Simulation summary

S at the N position in Rh2LaB2N (space group I4/mmm) (1 in every 5 substituted) was studied in MS-PBEl, where its density of states within about 0.4 eV of the Fermi energy equals 0.179 states/eV per atom.
Within r²SCAN, Bi2Ba6K3SbO3 (space group C2/m) is found to have a volume of 31.2 Å³/atom.
Within optB88-vdW, a substitutional Lu atom in bcc Cr (1 in every 32 substituted) (remark: doubtful: it includes the strain energy of another functional's geometry) is found to have a substitution energy of 2.29 eV.
Within GGA-PBEsol, the (100) SnMgBaAs2 surface (space group Cmc21) (4.5 Å slab) is found to have a CBM depth below vacuum of 2.20 eV.
Within LDA, Si at the N position (site 4 of 5) in ordered Sc0.75Ga0.25N (space group Pmmm) (12.5% Si substitution) (remark: doubtful) is found to have a total spin moment per cell of 0.000 Bohr magnetons and a maximum atom-resolved spin moment of 0.000 Bohr magnetons.
Within vdW-DF2, Co substituting for Mo in CuMoO4-III (space group P-1) (1 in 4) (remark: not the ground state; doubtful: it includes the strain energy of another functional's geometry) is found to have a substitution energy of 6.30 eV.
Within PET-MAD-S 1.6 (machine-learned potential), Ag3Pd5 (space group Cmmm) is found to have a formation energy from the elements of -0.03 eV atom⁻¹.
Within HSE, Ni6PtFe7 (space group P4/mmm) (remark: doubtful: it relaxed to a cell whose proportions differ from the given one's by over 8%) is found to have a bulk modulus of 170 GPa.
Within PET-OMAD-S (machine-learned potential), SiS2 (space group Pna21) is found to have a formation energy from the elements of -0.64 eV atom⁻¹. In experiments on SiS2 (Ibam), the formation enthalpy is -250.6 kJ/mol (298 K).
InAgRbCl6 (space group C2) was studied in GGA-PBEsol, where its density of states within about 0.2 eV of the Fermi energy equals 0.600 states/eV per atom, its Hill shear modulus equals 5.61 GPa, its isotropic Young's modulus in the Voigt–Reuss–Hill (VRH) scheme equals 14.92 GPa, its polycrystalline Poisson's ratio ν (Hill average) equals 0.329, its longitudinal wave velocity of the polycrystalline aggregate equals 2.647 km s⁻¹ and its shear sound speed (polycrystalline) equals 1.337 km s⁻¹.
D019 InNi3 was studied in GGA-PBEsol, where its volume equals 12.5 Å³/atom.
Te at the I position in ZrIBr2 (space group Amm2) (1 in every 8 substituted) was studied in HSE06+D3(BJ), where its calculated HOMO-LUMO gap equals 0.000 eV.
A neutral Rh-site vacancy (site 2 of 3) in Rh5V3 (space group Amm2) (supercell size: 32 atoms) was studied in r²SCAN, where its mean outward displacement of first-shell atoms from the defect site equals -0.040 Å and its displacement d_max of the most displaced host atom equals 0.099 Å.
ordered GaTe0.5S0.5 (space group Cm) was studied in TASK, where its calculated VBM–CBM gap equals 1.66 eV.
Within r²SCAN, MnCrFe2 (space group Immm) (remark: doubtful) is found to have a density of states within about 0.4 eV of the Fermi energy of 1.024 states/eV per atom, a spin polarisation of the electronic states near the Fermi level of -13.86 %, a Hill shear modulus of 35.13 GPa, an isotropic Young's modulus in the Voigt–Reuss–Hill (VRH) scheme of 93.92 GPa, a maximum atom-resolved spin moment of 2.958 Bohr magnetons and a polycrystalline Poisson's ratio ν (Hill average) of 0.337.
A neutral Rh-on-Hf antisite in RhHfP (space group P31m) (27-atom supercell, elemental reference states) was studied in GGA-PBEsol, where its formation enthalpy equals 2.32 eV.
Ta2MoMn (space group P4/mmm) was studied in GGA-PBEsol, where its density of states within about 0.2 eV of the Fermi energy equals 0.675 states/eV per atom, its average electron speed at the Fermi level equals 4.600 10⁵ m/s, its Hill shear modulus equals 93.10 GPa, its isotropic Young's modulus in the Voigt–Reuss–Hill (VRH) scheme equals 248.2 GPa, its elastic tensor component C11 equals 421.8 GPa and its elastic tensor component C12 equals 164.2 GPa.
Within HISS, Si at the O position (next to 2 Sc and 1 Ta) in wolframite-type TaScO4 (1 in every 16 substituted) is found to have a calculated max. energy gap near EF of 2.418 eV and a calculated HOMO-LUMO gap of 1.411 eV.
Within HISS+SOC, the (100) surface of Zr2AuAl2 (space group P4/mbm) (19.7 Å film) (remark: doubtful: it includes the strain energy of another functional's geometry) is found to have an E_surf of 2.07 J m⁻².
Within r²SCAN, Co4Pt4Mn (space group I4/mmm) is found to have a formation energy from the elements of -0.19 eV atom⁻¹.
Within MACE-MPA-0 (machine-learned potential), Ga2Co2Y (space group P4/nmm) (remark: without LO-TO splitting) is found to have an ω_max(Γ) of 260 cm⁻¹.
Within r²SCAN, Pb3Cs4GeSb4 (space group Cm) is found to have a volume of 42.0 Å³/atom.
The (100) surface of Sr3Au2In7 (space group C2/m) (15.0 Å film) was studied in r²SCAN+rVV10 (remark: doubtful), where its density of states within about 0.2 eV of the Fermi energy equals 0.452 states/eV per atom.
Within r²SCAN, the (001) MoYN3 surface (space group C2/c) (8.6 Å slab) is found to have an E_surf of 1.61 J m⁻².
The (100) surface of Co2PtSi2 (space group P4/mbm) (9.9 Å film) was studied in r²SCAN, where its nearest-neighbor distance averaged over all atoms equals 2.371 Å, its slab thickness between the outermost nuclei equals 8.533 Å and its minimum atomic pair distance r_min equals 2.340 Å.
Within r²SCAN, the (010) MnCa5P4 surface (space group Cm) (4.0 Å slab) (remark: not the ground state) is found to have an E_surf of 0.72 J m⁻².
N at the S position in AuLaS2 (space group Pnnm) (1 in every 16 substituted) was studied in HSE, where its calculated max. energy gap near EF equals 2.341 eV and its calculated HOMO-LUMO gap equals 0.000 eV.
Within r²SCAN, the (11-20) AlIn4N3P2 surface (space group R3m) (7.3 Å slab) is found to have an E_surf of 0.43 J m⁻².
Within r²SCAN+rVV10, the (100) surface of Ni5Ga2Si (space group I4/mmm) (9.1 Å film) is found to have a vacuum work function of 4.90 eV.
Within DD-RSH-CAM, zinc-blende CdTe (space group F-43m) is found to have a calculated max. energy gap near EF of 1.888 eV and a calculated HOMO-LUMO gap of 1.888 eV. Measurements on it find a band gap of 1.5 eV (bulk).
Ba5AgZn4 (space group P4/mmm) was studied in HSEsol, where its density of states within about 0.2 eV of the Fermi energy equals 0.757 states/eV per atom.
Within GW (G0W0 from r²SCAN), O at the N position (site 2 of 4) in SnSi2N4 (space group Cc) (1 in every 16 substituted) (remark: doubtful) is found to have a calculated max. energy gap near EF of 1.189 eV.